Calculations on KNaBe2F6 [C2/m] with r²SCAN yield a net moment of 0.00 μB/atom.

Calculations on O'3-NaNiO2 [C2/m] with r²SCAN yield a density of 4.83 g/cm³, an energy above competing phases of -24 meV/atom and a cohesive energy of 4.26 eV/atom. Experimentally, it has a density of 4.72 g/cm³ (monoclinic low-temperature form).